Calculated properties

Task: estimate the transition-state theory on r²SCAN+rVV10 with PBEsol's prefactor result for Sn/Rh(100), single adatom at a close-packed step (remark: this method missed its lab check on barriers; the program warned about an electronic state; the slab's magnetism may be an artefact; the prefactor is assumed, and may be tenfold off).
Answer: per-path rate constant for interlayer exchange down the step at 25 °C 2e-10 s⁻¹, per-path rate constant for interlayer exchange down the step at 100 °C 5.7e-06 s⁻¹, per-path rate constant for interlayer exchange down the step at 250 °C 0.67 s⁻¹ and per-path rate constant for interlayer exchange down the step at 400 °C 430 s⁻¹

Q: What does transition-state theory on RPBE give for a single Mo adatom at a B step (with a triangular microfacet) of fcc Co(111) (remark: the same calculation in r2SCAN+rVV10 missed its lab check on barriers; the adatom is metastable, as it's lower once it enters or rearranges the surface; functionals disagree on its spin; the prefactor is assumed, and may be tenfold off)?
A: The per-path rate constant for interlayer exchange down the step at 25 °C is 7.3e+10 s⁻¹ and the per-path rate constant for interlayer exchange down the step at 100 °C is 1.6e+11 s⁻¹.

Task: estimate the transition-state theory on RPBE with PBEsol's prefactor result for a lone Hf adatom at a square-microfaceted A step on Ti(0001) (remark: the same calculation in r2SCAN+rVV10 missed its lab check on barriers; the prefactor is assumed, and may be tenfold off).
Answer: per-path rate constant for interlayer exchange down the step at 25 °C 5700 s⁻¹, per-path rate constant for interlayer exchange down the step at 100 °C 290000 s⁻¹, per-path rate constant for interlayer exchange down the step at 250 °C 2.6e+07 s⁻¹ and per-path rate constant for interlayer exchange down the step at 400 °C 3.1e+08 s⁻¹

Task: estimate the transition-state theory on r²SCAN+rVV10 result for Mg/Cu(100), single adatom at a close-packed step (remark: this method missed its lab check on barriers; the prefactor is assumed, and may be tenfold off).
Answer: per-path rate constant for interlayer exchange down the step at 25 °C 73 s⁻¹, per-path rate constant for interlayer exchange down the step at 100 °C 11000 s⁻¹, per-path rate constant for interlayer exchange down the step at 250 °C 3.1e+06 s⁻¹ and per-path rate constant for interlayer exchange down the step at 400 °C 7.2e+07 s⁻¹

Task: estimate the transition-state theory on PBEsol result for a single Mg adatom at a B step (with a triangular microfacet) of Hf(0001) (remark: the same calculation in r2SCAN+rVV10 missed its lab check on barriers; the prefactor is assumed, and may be tenfold off).
Answer: per-path rate constant for interlayer exchange down the step at 25 °C 0.0011 s⁻¹, per-path rate constant for interlayer exchange down the step at 100 °C 1.4 s⁻¹, per-path rate constant for interlayer exchange down the step at 250 °C 5000 s⁻¹ and per-path rate constant for interlayer exchange down the step at 400 °C 460000 s⁻¹

Q: What does transition-state theory on PBEsol with r²SCAN+rVV10's prefactor give for Ir/Ir(111), single adatom at a B-type step with alternating Ir and Al edge atoms (remark: the same calculation in r2SCAN+rVV10 missed its lab check on barriers; the adatom is metastable, as it's lower once it enters or rearranges the surface; the added element's arrangement is assumed; the prefactor is assumed, and may be tenfold off; only a scale, as the barrier is under 3 kT)?
A: The per-path rate constant for interlayer exchange down the step at 400 °C is 1.5e+11 s⁻¹.

Task: estimate the transition-state theory on PBEsol with r²SCAN+rVV10's prefactor result for Fe/W(110), single adatom at a close-packed step (remark: the same calculation in r2SCAN+rVV10 missed its lab check on barriers; the prefactor is assumed, and may be tenfold off).
Answer: per-path rate constant for interlayer exchange down the step at 25 °C 6.9e-11 s⁻¹, per-path rate constant for interlayer exchange down the step at 100 °C 2.1e-06 s⁻¹, per-path rate constant for interlayer exchange down the step at 250 °C 0.28 s⁻¹ and per-path rate constant for interlayer exchange down the step at 400 °C 190 s⁻¹